* LaScBr4Cl2 (Pm): DFT-PBEsol mean interatomic distance between lanthanum and its 9 nearest neighbouring atoms 3.050 Å, mean interatomic distance between scandium and its 9 nearest neighbouring atoms 2.968 Å